Computed values

With PBE0-D3(BJ)/SMD//B3LYP-D4 with no outer waters and a literature proton hydration energy, we obtain for [MoO2(C6H5O2)(OH)(H2O)] = [MoO2(C6H4O2)(OH)(H2O)]⁻ + H⁺ in aqueous solution (ligand, in any protonation state: catecholate) (remark: the same calculation in ωB97M-V/SMD missed its lab check; the method's mean absolute error on like measurements is 4.1 log units) a −log₁₀ K_a (T = 25 °C) of 0.2.

Calculations on the gas-phase ion-pair formation e⁻ + WF5(NHtBu) → WF5⁻ + NHtBu⁺ (rearranged) + e⁻ with PBE0-D3(BJ)//ωB97X-D3(BJ) (remark: not checked against measurements) yield a 0 K thermochemical threshold energy of 5.93 eV.

Calculations on the gas-phase reaction IrO3 → IrO2 + O with PBE0-D3(BJ) (remark: not checked against measurements) yield a reaction enthalpy Δ_rH at T = 298 K of 415.4 kJ/mol and a reaction entropy ΔS at T = 298 K and p = 1 bar of 130 J/(mol K).

Calculations on boron at the aluminum position in wurtzite aluminium nitride (P63mc) (charge +1, spin 1/2, about Cs symmetry, nucleus: N with 4 Al at 1.88 to 1.91 Å, 2.91 Å from the atom with the most spin, mean of 2 alike) with DD-PBE0 on HSE06 geometries yield an isotropic ¹⁴N hfcc of 3.41 MHz, an axial part b of the ¹⁴N hyperfine interaction (A∥ = a_iso + 2b) of 2.27 MHz, a ¹⁴N nuclear quadrupole coupling constant of 0.10 MHz and a spin density integrated over the atom's Voronoi cell of 0.039 electrons.

With DFT-r2SCAN, we obtain for an In atom (neighbours O at 2.06, 2.10, 2.15 and 2.16 Å; nearest metal Zn at 2.91 Å; 1.86 Å from the defect) at an O vacancy holding one H (charge 0; as H on metal; the missing O was bonded to 1 In and 2 Zn; nearest metals Zn at 1.8 Å, In at 1.9 Å, Zn at 2.1 Å, Zn at 2.5 Å and Zn at 3.2 Å) in amorphous InGaZnO4 of low density (5.24 g/cm³) (remark: a learned potential made the glass; this form is never the stable one in HSE06) a s-like net spin within the atom's PAW radius of 0.031 electrons, a p-orbital spin population in the atom's PAW sphere of 0.035 electrons and a d spin density integrated over the atom's PAW sphere of 0.021 electrons.

With r²SCAN + T-matrix and Boltzmann transport, we obtain for lanthanum at the boron position in cubic boron monoarsenide (F-43m) (charge q = 0, with off-site relaxation of La) (remark: this method missed its lab check; rough, as it's largely extrapolated to long waves; rough, as an atom is too loosely held to be harmonic; its structure depends on the supercell's size) a phonon thermal conductivity at 300 K and a defect density of 1 × 10²¹ cm⁻³ of 18.3 W m-1 K-1.

Calculations on CH3F adsorbed on the clean Rh(111) surface (1.01 intact molecules per nm²) with r²SCAN+rVV10 yield a surface deformation energy of 0.01 eV, an E_def(adsorbate) of 0.01 eV, an interaction energy of the deformed adsorbate and surface of -0.40 eV, a nonlocal correlation contribution to the adsorption energy (dispersion) of -0.19 eV, a change in zero-point vibrational energy on adsorption of 0.02 eV and an ω_max of the adsorbate (harmonic) of 3133 cm-1.

With r²SCAN+rVV10, we obtain for tricarbonyl(trimethylenemethane)ruthenium adsorbed on a full inhibitor layer of ethanethiol (bound by EtSH → C2H5S* + ½ H2; 5.0 per nm²) on clean TiN(100) (A = 1.78 nm² per cell) (remark: its electronic state is in doubt) a nearest-neighbor distance from the molecule's H to inhibitor S of 3.00 Å, a height of the precursor Ru atom above the topmost heavy atom of the undisturbed layer of 3.1 Å and a sum of the Bader net atomic charges over the adsorbed molecule of -0.01 e.

With DFT-r2SCAN, we obtain for S2SnTa (P63/mmc) (DFT-r2SCAN optimised crystal structure) an average Fermi velocity of 9.49 ×10⁵ m/s.

Calculations on Al(CH3CH(CH3)O)Cl2/γ-TiAl(110) (Al termination) with detailed balance with unit sticking on RPBE//rev-vdW-DF2 (remark: the same calculation in rev-vdW-DF2 missed its lab check on binding energies) yield a lg(k_des/s⁻¹) at T = 200 °C of 3.4, a lg(k_des/s⁻¹) at T = 300 °C of 5.9 and a lg(k_des/s⁻¹) at T = 400 °C of 7.7.

With rev-vdW-DF2, we obtain for CH3NCH2(ads) on TiSi(210) (Si-term., b < c < a) (remark: this method missed its lab check) an adsorption energy ΔE_ads (exothermic negative) of -1.72 eV and an E_f [CH4(g)/NH3(g)/H2(g) reference] of 1.38 eV.

Calculations on an O atom (neighbours Zn at 1.96 Å (which has 4 O), In at 2.09 Å (6 O), In at 2.10 Å (6 O)) in amorphous In-Ga-Zn oxide (In:Ga:Zn = 2:1:1) (defect-free, quenched sample 2, 1 eV broadening, energy scale calibrated to ZnO's measured peak) with r²SCAN with half a core hole (remark: such values missed their lab check; a learned potential made the glass) yield a leading-edge position of the O K-edge XAS at σ_abs = 0.25 Mb of 531.26 eV, an O K-edge XAS centroid (528–548 eV) of 538.38 eV, an O K-edge XANES peak energy (peak 1 of 3) of 533.5 eV, a photon energy of O K-edge absorption peak 2 of 3 of 537.6 eV and an E_peak (O K-edge absorption, peak 3 of 3) of 547.1 eV.

Calculations on one CO2 molecule on free-standing monolayer h-BN with a ten-atom hole (two fused rings) whose 8 rim atoms each carry one H (the relaxed defect's two sides differ, and one is called the upper) with r²SCAN+rVV10 yield a ZPE correction to the energy of the transition state for passing through, relative to the free gas of 0.016 eV.

Calculations on tricarbonyl(2,3-dimethylbutadiene)ruthenium adsorbed on a full inhibitor layer of acetic acid (bound by AcOH + OH* → C2H3O2* + H2O; 3.4 per nm²), less one molecule per cell, on amorphous SiO2 surface with an OH density of 4.1 nm⁻² (A = 1.45 nm² per cell) with r²SCAN+rVV10 (remark: not checked against measurements; one patch of a glass that a learned potential made; the slab has a lower form) yield a ΔE_ads for the molecularly adsorbed state (negative = stable) of -0.74 eV.

Calculations on a Si atom (bonded to 4 Si at 2.39 to 2.56 Å; 1.4 Å from the defect's centre; 1.0 Å into the Si from the interface) at an O vacancy (charge 0; 0.2 Å into the amorphous SiO2 from the interface) in a stack of SiO2 on (001) silicon (model 2) with HSE06 ΔSCF (remark: atoms' shifts narrowly missed their lab check; one small model of the interface; the frozen core made Si's shifts 12% too large in test molecules) yield an E_B(Si 2p, with defect) − E_B(Si 2p, same atom without defect) of -0.69 eV.

With ωB97X-D3(BJ), we obtain for gaseous Mg(EtCp)2⁺ (doublet, cation of: bis(ethylcyclopentadienyl)magnesium) an E_ZPE of 7.651 eV.